First-principles data

Crystal & Space group & experiment & Method & Result \\
\hline
rhombohedral RbGeBr3 & R3c & - & r²SCAN+rVV10 & formation energy from the elements -1.17 eV/atom \\
WS2 with P impurities at 10^18.4 cm⁻³, grown at 650 °C under conditions corresponding to 0.3 on a scale from anion-poor (0) to anion-rich (1) & - & - & VASP (PBEsol) & common logarithm of the number of holes per cubic centimeter 17.86; chemical-potential supersaturation 0.0994 eV \\
cubic ThS & Fm-3m & - & r²SCAN, harmonic & r2SCAN-calculated lowest optical vibrational frequency at Γ (minus sign for imaginary modes) 275 cm-1; highest optical phonon frequency at the Gamma point calculated with r2SCAN without LO/TO splitting 275 cm-1; min. cell-doubling phonon freq. (r2SCAN, imaginary as negative) 51 cm-1; wavenumber of the largest imaginary mode at the r²SCAN level (written as negative, 0 if absent) 0 cm-1; highest frequency in the r²SCAN phonon dispersion 307 cm-1; average phonon frequency ⟨ω⟩ calculated with r2SCAN 184 cm-1 \\
hexagonal Be (0001) & P6_3/mmc & work function = 5.1 eV (single crystal, (0001) face, photoelectric) & r2SCAN meta-GGA & work function 5.39 eV \\
tetragonal ZrAu5Al2 (111) & P4/mmm & - & r2SCAN meta-GGA & surface energy per unit area 0.98 J/m² \\
cubic K2SnCl6 (111) & Fm-3m & - & r²SCAN+rVV10 & surface energy per unit area 0.15 J/m² \\
tetragonal Cs2LiPt3Ga4 & I4/mmm & - & DFT (PBE) & magnetization M 0.00 μB per atom \\
F–Si(O)(O)–Si–H dimer at a strain of +1% & - & - & Quantum ESPRESSO (PBE, equivalent core) & right-atom Si 2p BE shift 0.39 eV \\